Formula & Case & Method & Remark & Enthalpy at 298 K relative to the separated reactants [kJ/mol] \\
\hline
prereaction complex for gas-phase formation of SiHCl₂N(CH₃)₂ and H₂ from SiH₂Cl₂ and HN(CH₃)₂ by protonolysis & singlet spin state & PW6B95-D3(BJ)//ωB97X-D3(BJ) & not checked against measurements & -34.8 \\
reactant complex of the gas-phase abstraction Rh(cod)Cp + CH3 → Rh(cyclo[CH2CH2CHCHCH2CHCHCH])Cp + CH4 & doublet; cod: 1,5-cyclooctadiene & PW6B95-D3(BJ)//ωB97X-D3(BJ) & not checked against measurements & -6.9 \\
intermediate complex in the ligand exchange AlF₃ + Al(C₂H₅)₃ → Al(C₂H₅)F₂ + Al(C₂H₅)₂F in the gas phase & singlet, with both the reactant and the product bonds & r2SCAN-D4//ωB97X-D3(BJ) & not checked against measurements & -170.3 \\
reactant complex of the gas-phase protolysis Co(tmeda)Cl2 + N2H4 → Co(NH2NH)(tmeda)Cl + HCl & quartet; tmeda: tetramethylethylenediamine & r2SCAN-D4//ωB97X-D3(BJ) & not checked against measurements & -66.8 \\
an intermediate of the gas-phase ligand exchange Ni(tmeda)Cl2 + AlH(CH3)2 → NiH(tmeda)Cl + Al(CH3)2Cl & triplet, with both the old and the new bonds; tmeda: tetramethylethylenediamine & r2SCAN-D4//ωB97X-D3(BJ) & not checked against measurements & -143.3 \\
product complex of the gas-phase ligand exchange Pt(acac)2 + AlH(CH3)2 → PtH(acac) + Al(acac)(CH3)2 & singlet; acac: acetylacetonate & r2SCAN-D4//ωB97X-D3(BJ) & not checked against measurements & -280.7 \\
intermediate of the gas-phase ligand exchange MoHCp(CO)3 + AlH3 → MoH2(CO)3 + AlH2Cp & singlet, with both the reactant and the product bonds & r2SCAN-D4//ωB97X-D3(BJ) & not checked against measurements & -23.9 \\
intermediate along the protonolysis pathway IrF₆(g) + HI(g) → IrF₅I(g) + HF(g) & quartet, whose only reacting bonds are the old Ir-F and the new H-F & PBE0-D3(BJ)//ωB97X-D3(BJ) & not checked against measurements; strong spin-orbit coupling is left out & -44.5 \\
the product complex of the gas-phase ligand exchange HfF4 + AlH(CH3)2 → HfHF3 + Al(CH3)2F & singlet & PBE0-D3(BJ)//ωB97X-D3(BJ) & not checked against measurements & -119.7 \\
the product complex of the gas-phase silylation IrCp(CO)2 + SiH4 → Ir(SiH3)(CO)2 + CpH & singlet & PBE0-D3(BJ)//ωB97X-D3(BJ) & not checked against measurements & -39.0 \\
the reactant complex of the gas-phase reaction MoO2Br2 + Si(NH2)3 → MoO2Br + SiBr(NH2)3 & doublet; second reactant: a molecular model of a K centre, which is a threefold Si with an unpaired electron; surface modeled: silicon nitride & PBE0-D3(BJ)//ωB97X-D3(BJ) & not checked against measurements & -92.4 \\
product complex of the gas-phase silylation CoCp(CO)2 + SiH4 → Co(SiH3)(CO)2 + CpH & singlet spin state & r2SCAN-D4//ωB97X-D3(BJ) & not checked against measurements & -9.2 \\